DFT results

an antiparallel HfS$_{2}$/H-MoTe$_{2}$ heterobilayer with AbA BaC stacking (HfS$_{2}$ on top) (stacking written from the bottom layer up, anion sites capitalized, lattice mismatch fully accommodated by strain) was studied in r²SCAN+rVV10 (remark: not checked against measurements; rough, as the gap is nearly or fully closed), where its VBM energy at K with the top-side vacuum level set to zero equals -5.239 eV, its VBM weight on layer 1 from the bottom equals 100 %, its VBM weight on layer 2 from the bottom equals 0.00 %, its CBM energy at the M point referenced to the top-surface vacuum level equals -5.189 eV, its layer-projected weight of the conduction band minimum (CBM) on layer 1 from the bottom equals 2 % and its layer-projected weight of the conduction band minimum (CBM) on layer 2 from the bottom equals 98 %. The etch step (*Ge)(*GeF)(*Si)SiF → the surface without it + SiF2(g) (SiF2 leaving, with its neighbour's F) on Si$_{0.5}$Ge$_{0.5}$(100)(2×1) with one F per dimer atom (starting geometry around one Si atom: bonds of 1.59 Å (Si-F), 2.36 Å (Si-Si), 2.39 and 2.47 Å (Si-Ge), in a cell of 1.22 nm²) was studied in rev-vdW-DF2//r²SCAN+rVV10 (remark: r2SCAN+rVV10 missed its lab check on barriers; for the first to leave a perfect terrace; one random arrangement of the alloy; the products lie above the transition state; the saddle covers only part of the step; the saddle may be that of another motion), where its E$_{TS}$ − E$_{intermediate}$ equals 2.30 eV. the fragmentation of the cyclic adsorbate C(CH$_{2}$CH$_{3}$)(SiI$_{3}$)CHCHCHCH into ethyl-Cp and SiI$_{3}$ adspecies on the silicon-terminated (111) facet of CoSi$_{2}$ was studied in rev-vdW-DF2 (remark: not checked against measurements), where its reaction energy at infinite separation of the adsorbed species equals -1.41 eV. a Ti cluster of 6 atoms on the Si(111) surface, each top Si site bearing a single CH$_{3}$ (lowest-lying isomer found, unreacted with the support) was studied in r²SCAN+rVV10 (remark: this method missed its lab check; may include a change of the surface itself; rests on an intact structure that is metastable against reacting with the surface), where its energy per atom relative to the bulk metal equals 2.41 eV, its per-atom atomization energy of the supported cluster, to free atoms and the bare surface equals 2.46 eV, its energy cost of dividing into two surface-bound clusters with 4 and 2 atoms equals 3.23 eV and its energy cost of dividing into two surface-bound clusters with 3 and 3 atoms equals 5.19 eV. Within RPBE on r²SCAN geometries, Au on Ti's site in amorphous Ti42Si8N50 (mean over sites) (remark: not checked against measurements; a learned potential made the glass) is found to have a formation energy of the substitutional atom, bulk Au and Ti references of 3.58 eV. Within transition-state theory on r²SCAN+rVV10, one CO2 molecule in amorphous Si$_{28}$B$_{24}$N$_{54}$C$_{8}$H$_{10}$ cell representing SiBCN with 8 at.% H (one cell's bottleneck, 7 Si/4 B/1 C/10 N ring, center 2.17 Å from nearest pristine-glass atom, min. contact 2.05 Å (O–H)) (remark: not checked against measurements; the glass is a bond-switching model; may hold only below about 10^3 Pa; for the intact gas, which may also react with the glass; uncertain by an order of magnitude or more; a real film may be far more permeable) is found to have a log₁₀[P/(mol m⁻¹ s⁻¹ Pa⁻¹)] (that cell, dilute gas, 25 °C) of -30.3. A germanium-for-nitrogen substitution (Ge$_{N}$) in beta-silicon nitride (at the N site with 3 Si neighbors (average distance 1.73 Å), spin moment 0 μB in the +1 charge state and 1 μB in the 0 charge state) was studied in r²SCAN + one-dimensional multiphonon theory with HSE06 coupling (remark: one charge is never the lowest (negative U); from an extrapolated curve; other routes probably dominate; depends on where the coupling is taken; such values missed their lab check badly, and real capture can be far faster), where its electron trapping cross-section at room temperature, direct multiphonon mechanism, trap charge +1 before capture equals 8.4e-15 cm². Within CCSD(T)//ωB97X-D3(BJ), dissociative ionization of gaseous C$_{2}$F$_{5}$ by electron impact to give CF$_{3}$ + CF$_{2}$⁺ + 2 e⁻ (parent molecule: pentafluoroethyl radical) (remark: not checked against measurements) is found to have a thermochemical reaction threshold ΔE(0 K) of 13.78 eV.